{"formula": "Sb2S3", "sg": "P2_1/c, no. 14", "xc": "HSE", "electronic contribution to the dielectric constant": 7.64, "refr. index": 2.76, "optical anisotropy Δn": 0.543, "sub-gap reflectivity R": 0.220, "electronic polarizability [Å³ per formula unit]": 21.4, "expt.": "Sb2S3 (amorphous): refractive index = 2.943 (at 800 nm, ellipsometry); Sb2S3 (phase not stated): electronic permittivity = 9.5 (single crystal, along c, 90 K, far-infrared reflectivity); Sb2S3 (stibnite, Pnma): size of the birefringence = 0.37 (single crystal, at 431 nm, difference of two measured principal indices)"}
{"formula": "CuGeF5", "sg": "Immm, no. 71", "xc": "HSE", "electronic contribution to the dielectric constant": 2.44, "refr. index": 1.56, "optical anisotropy Δn": 0.066, "sub-gap reflectivity R": 0.048, "electronic polarizability [Å³ per formula unit]": 7.08}
{"formula": "Mg2Ga2Te2S3", "sg": "P-3m1", "xc": "HSE", "electronic contribution to the dielectric constant": 6.28, "refr. index": 2.51, "optical anisotropy Δn": 0.186, "sub-gap reflectivity R": 0.185, "electronic polarizability [Å³ per formula unit]": 32.8}
{"formula": "MnCrTi(PO4)3", "sg": "R3c", "xc": "HSE", "electronic contribution to the dielectric constant": 3.22, "refr. index": 1.79, "optical anisotropy Δn": 0.028, "sub-gap reflectivity R": 0.081, "electronic polarizability [Å³ per formula unit]": 22.3}
{"formula": "Ni2La3BaO8", "sg": "Amm2, no. 38", "xc": "HSE", "electronic contribution to the dielectric constant": 6.15, "refr. index": 2.48, "optical anisotropy Δn": 0.404, "sub-gap reflectivity R": 0.181, "electronic polarizability [Å³ per formula unit]": 28.8}
{"formula": "InIr2Ta2Sb", "sg": "I-42d, no. 122", "xc": "r²SCAN", "electronic contribution to the dielectric constant": 17.2, "ionic dielectric constant": 8.52, "refr. index": 4.15, "optical anisotropy Δn": 0.012, "sub-gap reflectivity R": 0.374, "electronic polarizability [Å³ per formula unit]": 23.9}
{"formula": "hexagonal ZnLiSb", "sg": "P6_3mc, no. 186", "xc": "HSE", "electronic contribution to the dielectric constant": 13.7, "refr. index": 3.71, "optical anisotropy Δn": 0.133, "sub-gap reflectivity R": 0.331, "electronic polarizability [Å³ per formula unit]": 11.7}
{"formula": "Hg3AgSbO6", "sg": "R-3c, no. 167", "xc": "HSE", "electronic contribution to the dielectric constant": 4.36, "refr. index": 2.09, "optical anisotropy Δn": 0.125, "sub-gap reflectivity R": 0.124, "electronic polarizability [Å³ per formula unit]": 21.4}
{"formula": "Ba2U2O7", "sg": "Imma", "xc": "HSE", "electronic contribution to the dielectric constant": 3.95, "refr. index": 1.99, "optical anisotropy Δn": 0.008, "sub-gap reflectivity R": 0.109, "electronic polarizability [Å³ per formula unit]": 22.6}
{"formula": "PdSe6Br2", "sg": "P-1, no. 2", "xc": "r2SCAN and r2SCAN+rVV10", "electronic contribution to the dielectric constant": 7.88, "ionic dielectric constant": 1.96, "refr. index": 2.81, "optical anisotropy Δn": 0.806, "sub-gap reflectivity R": 0.225, "electronic polarizability [Å³ per formula unit]": 39.9}
{"formula": "IrIn2O6", "sg": "Pnnm, no. 58", "xc": "r2SCAN and HSE06", "electronic contribution to the dielectric constant": 6.34, "ionic dielectric constant": 14.9, "refr. index": 2.52, "optical anisotropy Δn": 0.765, "sub-gap reflectivity R": 0.186, "electronic polarizability [Å³ per formula unit]": 18.2}
{"formula": "AgMg2InTe4", "sg": "I-42m", "xc": "HSE", "electronic contribution to the dielectric constant": 6.38, "refr. index": 2.53, "optical anisotropy Δn": 0.026, "sub-gap reflectivity R": 0.187, "electronic polarizability [Å³ per formula unit]": 41.0}
{"formula": "BaNb2O11As2", "sg": "R-3m, no. 166", "xc": "HSE", "electronic contribution to the dielectric constant": 3.66, "refr. index": 1.91, "optical anisotropy Δn": 0.100, "sub-gap reflectivity R": 0.098, "electronic polarizability [Å³ per formula unit]": 27.9}
{"formula": "cubic La2O3", "sg": "Ia-3", "xc": "HSE", "electronic contribution to the dielectric constant": 3.72, "refr. index": 1.93, "optical anisotropy Δn": 0.000, "sub-gap reflectivity R": 0.100, "electronic polarizability [Å³ per formula unit]": 10.5, "expt.": "La2O3 (P-3m1): electronic permittivity = 4 (from refractive index squared), refractive index = 2.03 (at 589 nm)"}
{"formula": "orthorhombic SrH2", "xc": "r²SCAN", "electronic contribution to the dielectric constant": 3.78, "ionic dielectric constant": 6.20, "refr. index": 1.94, "optical anisotropy Δn": 0.038, "sub-gap reflectivity R": 0.103, "electronic polarizability [Å³ per formula unit]": 5.11}
{"formula": "MgSr3Ge2O8", "sg": "C2/c, no. 15", "xc": "r²SCAN", "electronic contribution to the dielectric constant": 3.23, "ionic dielectric constant": 12.3, "refr. index": 1.80, "optical anisotropy Δn": 0.033, "sub-gap reflectivity R": 0.081, "electronic polarizability [Å³ per formula unit]": 19.3}
{"formula": "Ag2SiTe3", "sg": "Cmc21", "xc": "r2SCAN and r2SCAN+rVV10", "electronic contribution to the dielectric constant": 10.2, "ionic dielectric constant": 1.78, "refr. index": 3.19, "optical anisotropy Δn": 0.260, "sub-gap reflectivity R": 0.273, "electronic polarizability [Å³ per formula unit]": 32.3}
{"formula": "Rb2Ti6O13", "sg": "C2/m", "xc": "HSE", "electronic contribution to the dielectric constant": 4.41, "refr. index": 2.10, "optical anisotropy Δn": 0.197, "sub-gap reflectivity R": 0.126, "electronic polarizability [Å³ per formula unit]": 34.7}
{"formula": "Ni5Ba6O15", "sg": "R32, no. 155", "xc": "PBEsol+U", "electronic contribution to the dielectric constant": 6.21, "ionic dielectric constant": 13.3, "refr. index": 2.49, "optical anisotropy Δn": 0.460, "sub-gap reflectivity R": 0.183, "electronic polarizability [Å³ per formula unit]": 53.6}
{"formula": "VTiO4", "sg": "C2/m, no. 12", "xc": "PBEsol+U", "electronic contribution to the dielectric constant": 6.62, "ionic dielectric constant": 19.7, "refr. index": 2.57, "optical anisotropy Δn": 0.108, "sub-gap reflectivity R": 0.194, "electronic polarizability [Å³ per formula unit]": 10.9}
{"formula": "AgAsTeO6", "sg": "P-31c, no. 163", "xc": "HSE", "electronic contribution to the dielectric constant": 3.62, "refr. index": 1.90, "optical anisotropy Δn": 0.191, "sub-gap reflectivity R": 0.097, "electronic polarizability [Å³ per formula unit]": 12.9}
{"formula": "Ca3Ir(CN)3", "sg": "P63/m", "xc": "HSE", "electronic contribution to the dielectric constant": 5.24, "refr. index": 2.29, "optical anisotropy Δn": 0.260, "sub-gap reflectivity R": 0.154, "electronic polarizability [Å³ per formula unit]": 22.5}
{"formula": "Ga2MgSiAs4", "sg": "I-42m, no. 121", "xc": "HSE", "electronic contribution to the dielectric constant": 9.82, "refr. index": 3.13, "optical anisotropy Δn": 0.038, "sub-gap reflectivity R": 0.266, "electronic polarizability [Å³ per formula unit]": 32.9}
{"formula": "La4Si2O7S3", "sg": "I41/amd", "xc": "HSE", "electronic contribution to the dielectric constant": 4.53, "refr. index": 2.13, "optical anisotropy Δn": 0.016, "sub-gap reflectivity R": 0.130, "electronic polarizability [Å³ per formula unit]": 34.4}